[scalar-relativistic PBE0] isolated system of one neutral copper atom and one neutral krypton atom, lowest-lying state found, classical elastic scattering, repulsive part of the interaction, vs. relative kinetic energy (remark: not checked against measurements): momentum-transfer cross section (at 100 eV) = 3.78 Å², momentum-transfer cross section (at 300 eV) = 2.37 Å², momentum-transfer cross section (at 1000 eV) = 1.35 Å², momentum-transfer cross section (at 3000 eV) = 0.692 Å²
[scalar-relativistic ωB97M-V] an isolated pair of neutral Ar and Fe atoms, lowest electronic state found, classical scattering by the repulsive part of the potential, by centre-of-mass energy (remark: not checked against measurements): momentum-transfer cross section (at 100 eV) = 3.13 Å², momentum-transfer cross section (at 300 eV) = 1.81 Å², momentum-transfer cross section (at 1000 eV) = 0.950 Å², momentum-transfer cross section (at 3000 eV) = 0.448 Å²
[scalar-relativistic CCSD(T)] an isolated pair of neutral Mg and Os atoms, lowest electronic state found, classical scattering by the repulsive part of the potential, by centre-of-mass energy (remark: not checked against measurements): momentum-transfer cross section (at 100 eV) = 3.80 Å²
[scalar-relativistic CCSD(T)] isolated system of one neutral nitrogen atom and one neutral argon atom, lowest-lying state found, classical elastic scattering, repulsive part of the interaction, vs. relative kinetic energy (remark: not checked against measurements): momentum-transfer cross section (at 100 eV) = 2.06 Å², momentum-transfer cross section (at 300 eV) = 1.18 Å², momentum-transfer cross section (at 1000 eV) = 0.484 Å², momentum-transfer cross section (at 3000 eV) = 0.189 Å²
[scalar-relativistic LDA] an isolated pair of neutral Co and Ge atoms, lowest electronic state found, classical scattering by the repulsive part of the potential, by centre-of-mass energy (remark: not checked against measurements): momentum-transfer cross section (at 100 eV) = 3.50 Å², momentum-transfer cross section (at 300 eV) = 2.24 Å², momentum-transfer cross section (at 1000 eV) = 1.19 Å², momentum-transfer cross section (at 3000 eV) = 0.603 Å²
[scalar-relativistic r2SCAN] isolated system of one neutral carbon atom and one neutral cadmium atom, lowest-lying state found, classical elastic scattering, repulsive part of the interaction, vs. relative kinetic energy (remark: not checked against measurements): momentum-transfer cross section (at 100 eV) = 2.59 Å², momentum-transfer cross section (at 300 eV) = 1.50 Å², momentum-transfer cross section (at 1000 eV) = 0.735 Å², momentum-transfer cross section (at 3000 eV) = 0.320 Å²
[scalar-relativistic ωB97M-V] isolated system of one neutral lithium atom and one neutral lead atom, lowest-lying state found, classical elastic scattering, repulsive part of the interaction, vs. relative kinetic energy (remark: not checked against measurements): momentum-transfer cross section (at 100 eV) = 2.46 Å², momentum-transfer cross section (at 300 eV) = 1.31 Å², momentum-transfer cross section (at 1000 eV) = 0.573 Å², momentum-transfer cross section (at 3000 eV) = 0.241 Å²
[scalar-relativistic r2SCAN] isolated system of one neutral carbon atom and one neutral osmium atom, lowest-lying state found, classical elastic scattering, repulsive part of the interaction, vs. relative kinetic energy (remark: not checked against measurements): momentum-transfer cross section (at 100 eV) = 2.55 Å², momentum-transfer cross section (at 300 eV) = 1.59 Å², momentum-transfer cross section (at 1000 eV) = 0.801 Å², momentum-transfer cross section (at 3000 eV) = 0.376 Å²
[scalar-relativistic MP2] isolated system of one neutral manganese atom and one neutral copper atom, lowest-lying state found, classical elastic scattering, repulsive part of the interaction, vs. relative kinetic energy (remark: not checked against measurements; less sure, as one determinant describes the pair poorly): momentum-transfer cross section (at 100 eV) = 3.25 Å², momentum-transfer cross section (at 300 eV) = 1.98 Å², momentum-transfer cross section (at 1000 eV) = 1.06 Å², momentum-transfer cross section (at 3000 eV) = 0.560 Å²
[scalar-relativistic ωB97M-V] isolated system of one neutral neon atom and one neutral lead atom, lowest-lying state found, classical elastic scattering, repulsive part of the interaction, vs. relative kinetic energy (remark: not checked against measurements): momentum-transfer cross section (at 100 eV) = 3.79 Å², momentum-transfer cross section (at 300 eV) = 2.29 Å², momentum-transfer cross section (at 1000 eV) = 1.16 Å², momentum-transfer cross section (at 3000 eV) = 0.572 Å²
[scalar-relativistic ωB97M-V] isolated system of one neutral oxygen atom and one neutral manganese atom, lowest-lying state found, classical elastic scattering, repulsive part of the interaction, vs. relative kinetic energy (remark: not checked against measurements): momentum-transfer cross section (at 100 eV) = 1.95 Å², momentum-transfer cross section (at 300 eV) = 1.16 Å², momentum-transfer cross section (at 1000 eV) = 0.583 Å², momentum-transfer cross section (at 3000 eV) = 0.247 Å²
[scalar-relativistic PBE0] isolated system of one neutral scandium atom and one neutral strontium atom, lowest-lying state found, classical elastic scattering, repulsive part of the interaction, vs. relative kinetic energy (remark: not checked against measurements): momentum-transfer cross section (at 100 eV) = 4.28 Å², momentum-transfer cross section (at 300 eV) = 2.54 Å², momentum-transfer cross section (at 1000 eV) = 1.28 Å², momentum-transfer cross section (at 3000 eV) = 0.615 Å²